First-principles data

Compound; Symmetry; Case; Functional; Remark; Result; measured
ordered K0.5Na0.5NbO3; R3m, rhombohedral; -; GGA-PBE; -; "lattice constant a 5.673 Å; lattice constant c 14.02 Å; density 4.385 g/cm³; mean distance to the nearest neighbour 2.034 Å; shortest distance from Na to its first shell of neighbours 2.551 Å; longest distance from Na to its first shell of neighbours 2.551 Å"; K0.5Na0.5NbO3 (alloy, monoclinic perovskite): density 4.54 g/cm³ (ceramic, X-ray density, X-ray diffraction)
CsNiF4; P4/n, tetragonal; -; r²SCAN; -; largest spin moment on one atom 1.010 μB; -
MgSiO3; R32, rhombohedral; -; MACE-MPA-0+D3(BJ) (machine-learned potential); -; "shear modulus (Hill average) 124.6 GPa; Young's modulus (Hill average) 313.3 GPa; elastic constant C11 374.2 GPa; elastic constant C12 155.8 GPa; elastic constant C13 109.2 GPa; elastic constant C33 438.5 GPa"; "MgSiO3 (orthorhombic): shear modulus 75.67 GPa (single crystal, 298 K, Hill average from single-crystal elastic constants, Brillouin scattering); MgSiO3 (phase not stated): Young's modulus 90 GPa (ceramic)"
Ga3AlAs4; Pm; +2% biaxial strain in the (001) plane; GGA-PBEsol; -; mean in-plane stress, positive in tension 3.031 GPa; -
In3Sn2; Fmmm, orthorhombic; biaxially strained by +0.8% in the (001) plane; SevenNet-0 (machine-learned potential); doubtful: it relaxed to a cell whose proportions differ from the given one's by over 8%; volume 28 Å³ per atom; -
Pt2Pd3Ge2Sn3; P3m1, trigonal; -; optB88-vdW; -; volume 22 Å³ per atom; -
Cs2PbSnI6; P4/m, tetragonal; biaxially strained by -2.4% in the (001) plane; PET-OMat-S (machine-learned potential); -; "energy relative to the unstrained cell 5.220 meV/atom; mean in-plane stress, positive in tension -0.743 GPa"; -
PbCd4Se5; Imm2, orthorhombic; -; WC; -; hole mass (harmonic mean over directions) 1.798 m_e; -
HfSe2; -; sheet; GGA-PBE; -; electron affinity 4.9 eV; -
Zr4Al2CN; P-3m1, trigonal; biaxially strained by -1.2% in the (0001) plane; GGA-PBEsol; -; volume 16 Å³ per atom; -
TaWRh6; P4/mmm, tetragonal; -; r²SCAN; -; "mean distance to the nearest neighbour 2.705 Å; lattice constant a 3.853 Å; lattice constant c 7.716 Å; mean distance from the Rh site to its 12 nearest neighbours 2.726 Å"; -
GePS3; Pc, monoclinic; -; rVV10; -; electron effective mass 0.72 electron masses; -